Relaxed structures from a DFT study of interstitial O near the interface of amorphous ZrO2 on amorphous Al2O3

They can include metastable forms and reference structures, such as a clean host or a free molecule. Learned potentials proposed many of the starting structures, and made any amorphous part.

A periodic cell (Al52O159Zr40), relaxed in HSE06:
251
Lattice="11 0 0 0 11 0 0 0 23.5601" pbc="T T T"
Al 3.234 7.094 0.148
O 0.684 4.49 0.164
Zr 10.995 6.532 0.181
Zr 4.614 2.248 0.436
Zr 1.076 9.44 0.402
O 7.08 7.232 0.538
O 2.275 0.12 0.59
O 9.587 3.08 0.552
O 3.71 5.38 0.575
Zr 8.108 1.783 0.831
O 10.055 8.257 1.063
Zr 8.009 8.894 1.056
Zr 4.44 9.978 1.054
O 1.616 7.518 1.297
O 8.546 10.923 1.423
O 4.346 7.732 1.468
O 7.399 4.971 1.622
O 0.843 1.931 1.681
O 6.274 9.79 1.738
Zr 5.323 5.769 1.927
O 4.322 1.046 1.984
O 4.979 3.64 2.022
O 10.203 5.833 2.118
Zr 10.986 3.795 2.181
O 0.727 9.787 2.391
O 6.934 1.598 2.592
O 3.293 9.841 2.707
Zr 2.056 0.572 2.768
O 1.578 4.305 3.12
Zr 10.624 8.036 3.068
O 8.463 8.924 3.112
Zr 2.958 7.903 3.276
Zr 8.266 5.322 3.42
O 3.907 6.108 3.4
O 6.626 6.674 3.402
Zr 7.405 10.763 3.42
Zr 5.165 2.359 3.606
O 9.466 3.581 3.578
O 1.231 7.069 3.934
O 3.28 1.564 4.114
O 9.032 0.692 4.215
O 6.937 3.911 4.231
O 9.379 6.941 4.39
O 0.968 0.711 4.469
O 6.072 9.575 4.471
Zr 2.665 4.949 4.631
O 4.409 3.884 4.718
Zr 7.462 7.941 4.881
Zr 8.336 2.475 5.026
O 10.89 8.945 4.964
O 3.465 8.383 5.147
O 6.462 1.452 5.157
Zr 10.389 10.811 5.533
O 1.817 3.373 5.674
O 7.529 5.971 5.71
O 8.492 9.617 5.675
Zr 2.322 1.38 5.969
Zr 5.84 4.74 6
Zr 10.928 7.138 6.067
O 1.626 5.91 6.169
Zr 4.785 9.446 6.156
O 4.137 0.407 6.306
O 10.011 1.911 6.274
O 10.234 5.166 6.301
O 4.177 5.891 6.474
O 7.754 3.468 6.697
O 6.506 8.317 6.656
O 1.276 10.851 6.776
O 4.905 3.257 7.205
Zr 0.764 4.122 7.238
O 1.124 8.086 7.443
Zr 5.746 1.408 7.455
Zr 8.526 5.241 7.524
Zr 7.814 9.705 7.58
O 9.922 10.453 7.59
O 7.78 0.807 7.657
Zr 2.897 6.896 7.681
O 9.423 7.284 7.653
O 1.589 2.305 7.921
O 5.825 10.352 7.922
O 6.457 5.28 7.973
O 3.786 8.729 7.965
Zr 9.564 1.604 8.256
O 10.04 3.719 8.42
O 1.577 5.451 8.546
Zr 0.748 9.867 8.457
O 4.02 1 8.9
Zr 5.136 4.223 9.037
O 6.187 2.414 9.229
O 4.125 6.054 9.445
O 0.006 0.72 9.521
O 8.387 9.245 9.473
Zr 4.333 10.04 9.54
O 8.63 5.571 9.552
Zr 2.287 1.777 9.778
O 3.248 3.639 9.757
O 2.212 10.422 9.793
Zr 9.488 7.431 9.903
O 0.078 8.702 10.043
O 8.97 2.178 10.122
O 5.791 8.508 10.174
O 2.318 7.398 10.291
Zr 2.177 5.328 10.481
O 0.858 3.736 10.645
Zr 9.628 4.057 10.621
O 5.857 10.954 10.685
Zr 5.637 1.888 11.109
O 5.622 4.041 11.071
O 10.649 6.064 11.091
Zr 4.496 7.281 11.09
Zr 7.311 9.612 11.182
O 3.724 1.613 11.446
O 3.68 9.124 11.441
Zr 10.219 0.857 11.464
O 8.474 7.845 11.581
Zr 1.58 8.943 11.563
O 1.318 1.445 11.736
O 8.259 0.326 11.92
O 8.268 4.465 12.136
O 3.274 5.917 12.197
O 6.193 6.562 12.2
O 10.207 2.736 12.252
Al 6.548 4.83 12.282
O 10.991 10.118 12.293
Al 0.91 3.179 12.363
Al 2.76 1.224 12.907
O 6.503 2.104 12.923
Al 10.796 6.281 12.859
O 1.153 7.462 12.997
Al 7.582 7.344 13.108
O 7.008 9.098 13.147
O 0.711 4.791 13.211
O 2.14 10.486 13.42
Al 8.139 1.335 13.505
O 2.231 2.895 13.544
O 9.133 6.314 13.682
O 4.282 0.651 13.795
O 9.847 0.754 13.843
Al 2.772 6.593 13.798
O 6.639 4.619 14.045
Al 8.428 4.56 14.139
O 3.565 8.191 14.123
Al 0.344 10.681 14.065
Al 5.655 1.531 14.393
O 8.667 2.825 14.44
Al 3.624 10.027 14.429
O 4.411 5.865 14.648
O 7.052 0.457 14.7
Al 1.529 4.105 14.833
Al 6.875 9.682 14.819
O 6.803 7.327 14.892
O 0.862 1.207 15.082
Al 10.233 2.127 15.088
O 1.97 5.846 15.243
Al 4.924 7.543 15.167
Al 5.418 4.612 15.306
O 5.204 9.479 15.387
O 10.831 9.649 15.406
O 10.835 3.843 15.487
O 5.248 2.8 15.572
O 8.235 9.185 15.832
O 3.127 10.857 15.942
O 8.438 5.209 15.972
O 2.408 3.223 16.147
Al 8.207 7.321 16.085
Al 2.209 1.377 16.188
O 9.979 7.091 16.387
O 9.634 1.228 16.495
Al 10.248 5.205 16.607
Al 9.322 10.427 16.552
Al 0.059 8.463 16.698
O 4.301 7.335 16.825
Al 2.291 6.277 16.985
O 5.843 4.875 17.064
Al 4.304 10.362 17.239
Al 5.52 2.419 17.352
O 1.618 7.922 17.37
O 5.356 0.733 17.529
O 7.263 2.87 17.549
Al 7.633 4.689 17.512
O 0.732 5.512 17.523
O 7.334 7.143 17.656
Al 8.52 1.671 17.756
O 10.339 9.693 17.823
O 8.028 10.995 17.814
O 2.48 1.584 17.891
Al 2.522 3.418 17.945
Al 5.588 7.621 17.977
O 9.588 4.419 18.131
O 3.187 5.182 18.078
O 5.499 9.342 18.152
O 2.877 10.091 18.365
O 4.391 3.161 18.595
Al 4.89 4.974 18.645
Al 2.109 8.664 18.921
Al 6.814 10.303 18.852
O 1.151 3.555 19.115
Al 0.141 5.04 19.192
O 9.135 2.087 19.326
O 7.59 5.124 19.261
O 5.307 6.585 19.348
Al 2.579 0.578 19.377
Al 10.668 10.38 19.423
Al 7.952 6.987 19.453
O 0.763 0.705 19.654
O 9.67 6.901 19.694
O 7.578 8.88 19.655
Al 8.797 3.861 19.784
O 0.651 8.992 19.876
O 4.221 0.075 20.175
O 1.056 6.224 20.194
O 3.024 7.833 20.158
O 6.782 0.45 20.302
Al 0.901 2.349 20.393
O 2.646 2.016 20.498
O 5.293 4.438 20.459
Al 3.923 3.19 20.592
Al 10.96 7.554 20.623
O 9.454 10.791 20.604
Al 8.31 1.301 20.727
O 10.263 4.196 20.747
Al 2.627 6.262 21.017
O 3.18 10.388 20.954
O 7.83 3.057 21.073
Al 5.689 6.079 21.174
O 7.2 7.006 21.168
O 2.938 4.507 21.368
Al 7.165 8.745 21.356
Al 5.399 0.357 21.472
Al 3.902 8.729 21.461
O 5.04 2.26 21.64
O 5.553 9.41 21.629
Al 6.362 3.475 21.855
O 4.293 6.933 21.967
O 0.386 2.38 22.127
O 0.029 8.042 22.336
Al 9.476 10.614 22.348
O 8.448 1.026 22.51
Al 10.3 3.828 22.576
O 6.369 5.079 22.589
O 8.297 9.314 22.592
O 1.913 6.327 22.684
O 9.372 5.475 22.961
Al 2.451 4.522 23.137
O 3.075 8.868 23.119
O 0.008 10.919 23.112
O 5.049 0.345 23.215
Al 1.234 1.513 23.506
O 6.56 2.696 23.52
O 2.733 2.754 23.458
Al 7.711 5.687 23.555

A periodic cell (Al52O159Zr40, charge -1, net moment 1 μB), relaxed in HSE06:
251
Lattice="11 0 0 0 11 0 0 0 23.5601" pbc="T T T"
Al 3.287 7.114 0.087
O 0.727 4.505 0.158
Zr 0.03 6.552 0.169
Zr 1.126 9.447 0.409
Zr 4.654 2.279 0.451
O 9.65 3.098 0.544
O 3.746 5.391 0.548
O 7.135 7.26 0.539
O 2.32 0.133 0.608
Zr 8.16 1.799 0.825
Zr 4.487 9.976 1.038
O 10.106 8.283 1.063
Zr 8.047 8.935 1.058
O 1.675 7.526 1.275
O 4.381 7.743 1.429
O 8.59 10.946 1.434
O 7.432 4.988 1.598
O 0.892 1.947 1.692
O 6.311 9.817 1.754
Zr 5.343 5.785 1.909
O 4.324 1.091 2.011
O 5.016 3.673 2.032
O 10.239 5.853 2.114
Zr 0.025 3.816 2.175
O 0.785 9.779 2.413
O 6.944 1.61 2.542
O 3.348 9.846 2.697
Zr 2.114 0.583 2.777
O 1.605 4.316 3.148
Zr 10.626 8.053 3.074
O 8.492 8.935 3.117
Zr 2.962 7.912 3.246
Zr 8.281 5.328 3.393
O 3.918 6.121 3.384
O 6.648 6.677 3.396
Zr 7.416 10.797 3.45
Zr 5.201 2.362 3.602
O 9.491 3.594 3.56
O 1.234 7.097 3.93
O 3.313 1.57 4.145
O 9.09 0.723 4.171
O 6.962 3.919 4.23
O 9.379 6.937 4.391
O 1.006 0.716 4.482
O 6.07 9.552 4.461
O 4.441 3.882 4.737
Zr 2.708 4.958 4.653
Zr 7.465 7.952 4.872
O 6.54 1.388 5.04
Zr 8.358 2.485 5.006
O 10.871 8.952 4.984
O 3.469 8.393 5.129
Zr 10.4 10.833 5.521
O 8.462 9.685 5.649
O 1.856 3.376 5.703
O 7.505 5.99 5.743
Zr 2.346 1.377 5.988
Zr 5.854 4.724 6.035
Zr 10.932 7.143 6.067
Zr 4.789 9.44 6.15
O 1.63 5.916 6.167
O 4.167 0.401 6.309
O 10.004 1.912 6.277
O 10.234 5.171 6.305
O 4.177 5.883 6.475
O 7.754 3.476 6.682
O 6.52 8.329 6.656
O 1.282 10.853 6.791
O 4.917 3.229 7.247
Zr 0.759 4.122 7.24
O 1.122 8.084 7.449
Zr 8.519 5.249 7.522
Zr 5.704 1.378 7.589
O 9.411 7.302 7.643
Zr 7.812 9.722 7.575
O 9.91 10.462 7.577
O 7.756 0.822 7.701
Zr 2.896 6.889 7.692
O 1.542 2.3 7.943
O 6.448 5.238 8.015
O 3.78 8.714 7.966
O 5.817 10.323 7.961
Zr 9.561 1.611 8.266
O 10.023 3.728 8.419
O 1.571 5.446 8.544
Zr 0.719 9.868 8.46
O 3.953 0.962 8.874
Zr 5.133 4.181 9.103
O 6.125 2.362 9.343
O 10.963 0.708 9.542
O 8.61 5.585 9.544
O 4.118 6.029 9.47
O 8.366 9.268 9.48
Zr 4.293 10.024 9.564
Zr 2.244 1.766 9.799
O 3.227 3.618 9.769
O 2.17 10.412 9.81
Zr 9.457 7.441 9.903
O 0.059 8.684 10.032
O 8.954 2.193 10.123
O 5.762 8.502 10.196
O 2.311 7.39 10.299
Zr 2.166 5.319 10.484
O 0.836 3.74 10.638
Zr 9.602 4.077 10.625
O 5.787 10.947 10.715
O 10.612 6.066 11.091
Zr 4.461 7.281 11.114
O 5.584 4.004 11.152
Zr 7.271 9.627 11.184
Zr 5.622 1.863 11.302
Zr 10.136 0.892 11.495
O 3.689 1.574 11.468
O 3.647 9.122 11.451
O 8.442 7.845 11.572
Zr 1.53 8.954 11.57
O 1.266 1.457 11.745
O 8.145 0.4 11.929
O 8.232 4.461 12.125
O 3.252 5.879 12.198
O 6.164 6.57 12.206
O 10.177 2.775 12.26
Al 6.521 4.842 12.32
O 10.897 10.116 12.265
Al 0.88 3.198 12.36
Al 2.703 1.23 12.93
Al 10.77 6.28 12.858
O 1.118 7.459 12.99
O 6.358 2.051 13.134
Al 7.567 7.342 13.106
O 7.009 9.096 13.138
O 0.69 4.803 13.21
O 2.065 10.437 13.316
O 2.199 2.911 13.532
Al 8.023 1.33 13.582
O 9.114 6.314 13.68
O 9.796 0.767 13.821
Al 2.742 6.543 13.794
O 4.136 0.658 13.911
Al 0.281 10.667 14.038
O 6.659 4.699 14.07
O 3.517 8.141 14.07
Al 8.425 4.563 14.161
Al 3.502 9.964 14.359
O 8.637 2.828 14.455
O 4.396 5.873 14.666
O 7.058 0.379 14.764
Al 5.519 1.393 14.771
Al 1.513 4.056 14.849
Al 6.863 9.615 14.834
O 6.796 7.372 14.903
O 0.851 1.179 15.04
Al 10.21 2.117 15.075
O 1.952 5.8 15.244
Al 4.887 7.542 15.15
Al 5.447 4.661 15.348
O 5.136 9.441 15.294
O 10.783 9.637 15.373
O 10.81 3.833 15.48
O 5.264 2.947 15.653
O 8.232 9.168 15.864
O 2.849 10.557 15.908
O 8.447 5.219 15.997
Al 8.223 7.318 16.104
Al 2.207 1.242 16.189
O 2.35 3.124 16.154
O 10.002 7.085 16.386
O 5.064 0.759 16.525
O 9.625 1.236 16.499
Al 10.241 5.19 16.625
Al 9.275 10.438 16.58
Al 0.056 8.484 16.675
O 4.317 7.43 16.831
Al 2.243 6.247 16.976
Al 4.292 10.201 16.994
O 5.889 5.043 17.078
O 1.615 7.912 17.339
Al 5.488 2.249 17.422
Al 7.616 4.687 17.529
O 0.725 5.477 17.538
O 7.232 2.875 17.552
O 7.387 7.188 17.682
O 8.019 0.023 17.846
Al 8.516 1.698 17.768
O 10.369 9.731 17.808
O 2.587 1.483 17.888
Al 2.581 3.345 17.921
O 3.188 5.189 18.032
Al 5.648 7.675 17.962
O 5.596 9.418 17.98
O 9.615 4.378 18.146
O 3.063 10.03 18.383
O 4.39 3.212 18.561
Al 4.896 5.028 18.599
O 5.579 0.871 18.687
Al 2.164 8.646 18.866
Al 6.77 10.387 18.908
O 1.217 3.485 19.122
Al 0.206 4.966 19.208
O 9.133 2.077 19.346
O 7.635 5.152 19.271
O 5.314 6.639 19.34
Al 2.779 0.476 19.421
Al 10.734 10.38 19.417
Al 7.963 7.027 19.47
O 0.926 0.614 19.711
O 9.669 7.008 19.721
O 7.484 8.907 19.679
Al 8.82 3.869 19.792
O 0.715 8.985 19.831
O 1.099 6.223 20.161
O 3.036 7.906 20.184
Al 1.061 2.261 20.395
O 5.337 4.468 20.428
O 2.807 1.97 20.451
O 6.806 0.346 20.551
Al 3.994 3.228 20.551
Al 0.011 7.567 20.606
O 9.514 10.794 20.589
O 10.283 4.239 20.746
Al 8.323 1.298 20.768
O 3.759 10.599 20.789
Al 2.673 6.298 21.007
O 7.855 3.064 21.08
Al 5.713 6.108 21.163
O 7.234 7.02 21.196
O 2.966 4.513 21.335
Al 7.199 8.772 21.404
Al 3.943 8.857 21.421
Al 5.257 0.29 21.507
O 5.062 2.26 21.617
O 5.61 9.351 21.848
Al 6.384 3.475 21.851
O 4.3 6.939 21.945
O 0.48 2.397 22.098
O 0.085 8.065 22.325
Al 9.559 10.621 22.332
O 8.591 1.065 22.529
Al 10.356 3.838 22.559
O 6.382 5.087 22.584
O 8.384 9.331 22.601
O 1.939 6.331 22.663
O 9.412 5.492 22.96
Al 2.488 4.534 23.11
O 3.088 8.911 23.075
O 0.087 10.939 23.102
O 5.063 0.392 23.269
Al 1.282 1.525 23.518
O 6.601 2.701 23.508
O 2.773 2.769 23.454
Al 7.739 5.718 23.523

A periodic cell (Al52O159Zr40, charge -2), relaxed in HSE06:
251
Lattice="11 0 0 0 11 0 0 0 23.5601" pbc="T T T"
O 0.728 4.469 0.136
Zr 0.04 6.526 0.141
Al 3.265 7.04 0.051
Zr 1.162 9.412 0.388
Zr 4.643 2.367 0.48
O 9.685 3.077 0.531
O 3.729 5.319 0.502
O 2.35 0.115 0.557
O 7.224 7.247 0.595
Zr 8.18 1.816 0.836
Zr 4.595 9.905 0.778
O 10.177 8.273 1.085
Zr 8.127 8.918 1.066
O 1.715 7.459 1.232
O 4.425 7.671 1.326
O 8.611 10.968 1.485
O 7.491 4.957 1.599
O 0.926 1.897 1.684
O 6.352 9.81 1.678
Zr 5.378 5.798 1.883
O 4.329 1.197 2.013
O 5.065 3.729 2.05
O 10.288 5.829 2.111
Zr 0.046 3.769 2.159
O 0.948 9.671 2.439
O 3.494 9.835 2.501
O 6.983 1.647 2.62
Zr 2.214 0.535 2.731
O 1.632 4.285 3.109
Zr 3.013 7.955 3.124
Zr 10.724 7.954 3.085
O 8.509 8.929 3.124
O 3.95 6.157 3.344
Zr 8.302 5.299 3.397
O 6.674 6.648 3.392
Zr 7.407 10.777 3.354
O 9.497 3.539 3.542
Zr 5.194 2.414 3.634
O 1.347 6.999 3.863
O 3.337 1.562 4.149
O 9.003 0.629 4.3
O 6.983 3.933 4.267
O 1.035 0.665 4.443
O 9.417 6.907 4.385
O 6.151 9.604 4.478
Zr 2.662 5.051 4.598
O 4.416 3.956 4.713
Zr 7.495 7.944 4.879
Zr 8.342 2.462 5.038
O 3.498 8.507 4.994
O 10.974 8.898 4.959
O 6.437 1.507 5.188
Zr 10.448 10.773 5.525
O 1.865 3.411 5.664
O 8.614 9.462 5.749
O 7.518 5.997 5.774
Zr 2.328 1.39 5.954
Zr 5.814 4.781 6.035
Zr 10.885 7.142 6.135
Zr 4.778 9.443 6.135
O 1.606 5.944 6.184
O 4.144 0.396 6.306
O 10.063 1.92 6.258
O 10.219 5.157 6.295
O 4.171 5.963 6.467
O 6.5 8.338 6.646
O 7.796 3.443 6.726
O 1.285 10.85 6.786
O 4.904 3.256 7.223
Zr 0.762 4.117 7.209
Zr 5.728 1.395 7.475
Zr 8.516 5.211 7.541
O 1.119 8.095 7.474
O 7.785 0.806 7.614
Zr 7.816 9.71 7.583
O 9.93 10.472 7.587
Zr 2.871 6.894 7.742
O 9.449 7.248 7.699
O 1.56 2.309 7.911
O 3.777 8.727 7.933
O 6.439 5.234 8.01
O 5.827 10.353 7.951
Zr 9.571 1.617 8.233
O 10.041 3.727 8.424
O 1.554 5.427 8.547
Zr 0.728 9.879 8.474
O 3.943 0.958 8.852
Zr 5.139 4.151 9.096
O 6.131 2.337 9.298
O 10.987 0.726 9.521
O 4.135 6.01 9.461
O 8.374 9.244 9.473
Zr 4.307 10.033 9.538
O 8.59 5.556 9.564
Zr 2.263 1.762 9.77
O 3.222 3.625 9.754
O 2.184 10.403 9.815
Zr 9.472 7.409 9.919
O 0.066 8.674 10.032
O 8.948 2.177 10.097
O 2.335 7.381 10.228
O 5.777 8.486 10.17
Zr 2.172 5.308 10.478
Zr 9.597 4.052 10.629
O 0.827 3.754 10.655
O 5.787 10.923 10.722
O 5.604 3.99 11.136
O 10.601 6.051 11.099
Zr 4.482 7.265 11.095
Zr 7.278 9.606 11.177
Zr 5.66 1.849 11.281
O 3.714 1.614 11.436
O 3.66 9.097 11.434
Zr 10.156 0.866 11.473
O 8.451 7.825 11.579
Zr 1.543 8.944 11.561
O 1.288 1.461 11.703
O 8.16 0.378 11.903
O 8.237 4.439 12.143
O 10.166 2.736 12.245
O 3.255 5.88 12.188
O 6.174 6.549 12.209
O 10.925 10.116 12.231
Al 6.525 4.814 12.332
Al 0.866 3.169 12.36
Al 2.738 1.232 12.888
Al 10.765 6.264 12.867
O 1.138 7.419 12.928
O 6.394 2.073 13.105
Al 7.578 7.318 13.116
O 7.025 9.076 13.126
O 0.658 4.769 13.224
O 2.086 10.485 13.279
Al 8.039 1.316 13.556
O 2.141 2.852 13.568
O 9.114 6.286 13.7
O 4.189 0.664 13.847
O 9.804 0.734 13.829
Al 2.742 6.555 13.79
Al 0.297 10.629 14.048
O 6.648 4.696 14.089
O 3.504 8.156 14.061
Al 8.416 4.54 14.193
Al 3.513 9.989 14.317
O 8.623 2.801 14.462
O 7.072 0.371 14.72
O 4.381 5.893 14.669
Al 5.529 1.415 14.789
Al 1.438 4.065 14.848
Al 6.864 9.62 14.805
O 6.816 7.389 14.915
Al 10.152 2.059 15.142
O 0.756 1.123 15.178
O 1.913 5.815 15.228
Al 4.878 7.559 15.155
O 0.04 9.352 15.152
O 5.14 9.444 15.244
Al 5.41 4.655 15.358
O 10.742 3.817 15.499
O 5.172 2.959 15.663
O 8.213 9.211 15.902
O 2.892 10.63 15.858
O 8.402 5.183 16.05
Al 2.193 1.27 16.189
O 2.272 3.159 16.151
Al 8.191 7.338 16.158
O 9.947 7.072 16.445
O 5.188 0.738 16.47
O 9.419 1.223 16.555
Al 0.017 8.5 16.621
Al 10.186 5.174 16.662
O 4.333 7.488 16.835
Al 8.951 10.493 16.834
Al 4.332 10.227 16.913
Al 2.165 6.273 16.963
O 5.858 5.107 17.07
O 1.563 7.92 17.358
O 0.701 5.429 17.534
Al 5.327 2.105 17.573
Al 7.53 4.673 17.561
O 7.069 2.878 17.673
O 7.36 7.276 17.727
O 10.295 9.794 17.733
O 2.753 1.544 17.829
Al 8.395 1.772 17.861
Al 2.589 3.404 17.889
O 5.601 9.491 17.922
O 7.8 0.123 18.048
O 3.161 5.259 18.008
Al 5.632 7.766 17.99
O 9.62 4.342 18.188
O 3.108 10.028 18.316
O 4.35 3.318 18.594
Al 4.869 5.111 18.579
Al 2.165 8.698 18.849
O 5.13 0.884 18.993
Al 6.485 10.505 19.085
O 1.293 3.455 19.153
Al 0.238 4.888 19.213
Al 3.248 0.519 19.296
O 7.641 5.197 19.278
O 9.083 2.118 19.398
O 5.314 6.693 19.352
Al 10.76 10.427 19.366
Al 7.857 7.093 19.523
O 0.957 0.633 19.567
Al 8.814 3.913 19.833
O 9.539 7.238 19.78
O 0.698 9.012 19.784
O 7.148 8.952 19.814
O 1.026 6.247 20.119
O 3.011 7.923 20.177
Al 1.182 2.148 20.362
O 5.36 4.52 20.436
O 2.929 1.888 20.469
Al 4.001 3.286 20.503
Al 10.971 7.621 20.581
O 9.531 10.805 20.561
O 6.815 0.356 20.738
O 10.293 4.278 20.75
Al 8.332 1.308 20.824
O 3.934 10.489 20.795
Al 2.614 6.304 20.956
O 7.888 3.116 21.163
Al 5.688 6.122 21.193
O 2.92 4.511 21.264
O 7.211 7.016 21.271
Al 5.186 0.593 21.426
Al 3.976 8.801 21.456
Al 7.097 8.773 21.557
O 5.047 2.412 21.661
Al 6.405 3.54 21.897
O 4.235 6.886 21.914
O 0.516 2.361 22.046
O 0.099 8.071 22.319
O 5.551 9.135 22.307
Al 9.598 10.603 22.296
Al 10.382 3.802 22.529
O 8.672 1.069 22.563
O 1.901 6.287 22.618
O 8.413 9.334 22.617
O 6.343 5.122 22.665
O 9.424 5.471 22.953
O 3.023 8.85 23.037
Al 2.467 4.5 23.053
O 0.108 10.909 23.101
O 5.042 0.496 23.199
O 2.759 2.75 23.419
Al 1.298 1.494 23.494
O 6.626 2.705 23.532
Al 7.77 5.71 23.535
